Calculated properties

ωB97M-V//ωB97X-D3(BJ) gives the gas-phase dissociation CFCl2Br⁺ (in loosely held pieces) → CFCl2 + Br⁺ (remark: not checked against measurements) a dissociation energy at 0 K of 3.84 eV. HISS gives a vacancy complexed with interstitial chlorine in c-silicon (net spin 0 μB at charge +1 and 1 μB at charge 0) (remark: may be a broken-symmetry spin state; such values missed their lab check) a vertical emission energy for radiative capture of an electron by the defect in charge state +1 of 0.30 eV, a vertical electron photoionization energy of the defect in charge state 0 of 0.79 eV, a vertical emission energy for radiative capture of a hole by the defect in charge state 0 of 0.63 eV and a Franck-Condon photoionization energy for hole release from charge +1 of 1.13 eV. HSE06 on r2SCAN+rVV10 geometries gives hexagonal 2H-WS2 (P63/mmc) with S sites 2.08% occupied by P (7.7×10²⁰ dopants/cm³) (bulk layered crystal, periodic array of neutral dopants, at the undoped r2SCAN+rVV10 lattice, no spin-orbit coupling) (remark: not checked against measurements) an energy of the conduction valley at 0.25 of the way from K to H relative to the band edge (undoped host) of 0.122 eV and a change on doping in the energy of the conduction valley at 0.25 of the way from K to H relative to the band edge of -0.001 eV. r2SCAN+rVV10 gives anatase TiO2 with 1 Zr for Ti in 16 formula units (stress-free, space group P-4m2) (remark: not checked against measurements) a mean distance between titanium and its coordinating neighbours of 1.948 Å, an ECoN(Ti) of 5.9, a mean distance between zirconium and its coordinating neighbours of 2.052 Å and an ECoN(Zr) of 5.9. rev-vdW-DF2//r2SCAN+rVV10 gives β-Ga2O3(010) prehydroxylated to 5.8 terminal and 5.8 bridging OH per nm² and then modified by exchanging 8.7 OH per nm² for Br (1.37 nm² cell) (remark: a rebuilt layer, which a real surface needn't reach) a vacuum-level shift ΔE_vac from the unmodified surface, with the slab-interior potential as reference of 1.70 eV. transition-state theory on rev-vdW-DF2//r2SCAN+rVV10 gives the reaction MoCp2H2 → C10H11Mo* + H* (by C-H scission; MoCp2H2 = bis(cyclopentadienyl)dihydridomolybdenum) at a full inhibitor layer of acetic acid (bound by AcOH → C2H3O* + O* + ½ H2; 3.9 per nm²), less one molecule per cell, on Mo (110), bare (1.54 nm² cell, gas at 10 Pa) (remark: not checked against measurements; the inhibitors move aside, over an unknown barrier; with estimated vibrations) a log10[k(250 °C)/s⁻¹] for the adsorbed precursor state reacting of -1.1. r2SCAN+rVV10 gives the reaction Ru(tmm)(CO)3 → Ru(tmm)(CO)2* + CO* (Ru(tmm)(CO)3 = tricarbonyl(trimethylenemethane)ruthenium) at a full inhibitor layer of hexanethiol (bound by HexSH → C6H13S* + ½ H2; 5.7 per nm²) on bare Ru(0001) (1.57 nm² cell) (remark: a spectator ligand has slipped on or left its metal; the inhibitors move aside, over an unknown barrier) a shorter of the two Ru-C distances involved in the reaction at the transition state of 2.01 Å, a transition-state Ru-C distance of the reacting pairs, longer of the two of 2.21 Å and a transition-state Ru–Ru distance between the reacting atoms of 2.70 Å. DFT-r2SCAN gives a substitutional scandium atom in bcc tungsten (remark: the same calculation in PBEsol missed its lab check) a relaxation volume of 2.4 Å3, a dE_f/dε for biaxial strain in the (110) plane, tension positive of -57 meV/% and a strain derivative of the defect formation energy under uniaxial tension along [100] of -22 meV/%.